First-principles data

RbBeSb (space group P63/mmc); LDA; hole effective mass (harmonic mean over directions): 0.267 m_0
Cl2 H4 K3 Rb3 (space group C2); HISS (remark: doubtful); hole effective mass (harmonic mean over directions): 2.549 m_0
Mg1 Pb2 Se3 (space group Immm), +2% biaxial strain in the (001) plane; PBEsol; hole effective mass (harmonic mean over directions): 0.190 m_0; strain energy: 6.168 meV atom⁻¹; mean in-plane stress (negative in compression): 1.948 GPa
Ag1 S1 Sc1 Se1 (space group R3m); PBEsol; hole effective mass (harmonic mean over directions): 0.264 m_0
cubic Hf3N4 (space group I-43d); r²SCAN; hole effective mass (harmonic mean over directions): 0.520 m_0
Cr2 S1 Se2 (space group R-3m); r2SCAN-L; hole effective mass (harmonic mean over directions): 0.531 m_0; largest on-site spin moment: 3.026 μ_B
Ag1 In1 Te3 Zn1 (space group Cm); r²SCAN (remark: doubtful); hole effective mass (harmonic mean over directions): 0.185 m_0
Cd1 Mg2 O6 Sn3 (space group Cm), +4.5% shear strain between [100] and [010]; MGGAC (remark: doubtful); hole effective mass (harmonic mean over directions): 0.925 m_0
O6 Sn1 Sr2 Ti1 (space group Fm-3m); PBEsol (remark: doubtful); hole effective mass (harmonic mean over directions): 1.084 m_0
La5AgSe8 (space group I-4); mBJ; hole effective mass (harmonic mean over directions): 1.222 m_0
21R-SiC, at 8 GPa; revTPSS; hole effective mass (harmonic mean over directions): 0.638 m_0 [experimental value: SiC (6H, P63mc) at ambient pressure: hole mass = 1 m_e]
SrHgGeSe4 (space group Ama2), at 2 GPa; PBEsol; hole effective mass (harmonic mean over directions): 0.501 m_0